Calculated properties

SbO(PO4) (P212121); r²SCAN; electron density of states mass: 0.50 m_e; effective density of conduction states at 300 K: 8.9e+18 per cm³; distance to the next conduction band: 1.46 eV; hole mass: 6.9 m_e; hole density of states mass: 12 m_e; effective density of valence states at 300 K: 9.9e+20 per cm³
C14H18Cl2N2O2 (P-1); r2SCAN+rVV10; electron density of states mass: 3.2 m_e; effective density of conduction states at 300 K: 1.4e+20 per cm³; distance to the next conduction band: 0.54 eV; hole mass: 6.1 m_e; hole density of states mass: 6.4 m_e; effective density of valence states at 300 K: 4e+20 per cm³
CaIn2Se4 (Cmcm); r2SCAN+rVV10; electron density of states mass: 0.55 m_e; effective density of conduction states at 300 K: 1e+19 per cm³; distance to the next conduction band: 1.75 eV; hole mass: 1.0 m_e; hole density of states mass: 1.9 m_e; effective density of valence states at 300 K: 6.6e+19 per cm³
SrCa2Ti2O7 (I4/mmm); r²SCAN; electron density of states mass: 1.5 m_e; effective density of conduction states at 300 K: 4.6e+19 per cm³; distance to the next conduction band: 0.05 eV; hole mass: 1.6 m_e; hole density of states mass: 2.7 m_e; effective density of valence states at 300 K: 1.1e+20 per cm³
C10H8Cu2N8 (P21/c); r2SCAN+rVV10; electron density of states mass: 2.8 m_e; effective density of conduction states at 300 K: 1.2e+20 per cm³; distance to the next conduction band: 0.21 eV; hole mass: 9.4 m_e; hole density of states mass: 10 m_e; effective density of valence states at 300 K: 7.9e+20 per cm³
Mg2Al2Te2Se3 (P-3m1); r2SCAN+rVV10; electron density of states mass: 0.94 m_e; effective density of conduction states at 300 K: 2.3e+19 per cm³; distance to the next conduction band: 0.12 eV; hole mass: 1.8 m_e; hole density of states mass: 5.1 m_e; effective density of valence states at 300 K: 2.9e+20 per cm³
NaH5P2O6 (Cc); r²SCAN; electron density of states mass: 1.7 m_e; effective density of conduction states at 300 K: 5.4e+19 per cm³; distance to the next conduction band: 0.02 eV; hole mass: 4.2 m_e; hole density of states mass: 3.5 m_e; effective density of valence states at 300 K: 1.7e+20 per cm³
Rb2Cd2InCl7 (I4/mmm); r2SCAN+rVV10; electron density of states mass: 0.57 m_e; effective density of conduction states at 300 K: 1.1e+19 per cm³; distance to the next conduction band: 1.08 eV; hole mass: 2.1 m_e; hole density of states mass: 4.2 m_e; effective density of valence states at 300 K: 2.2e+20 per cm³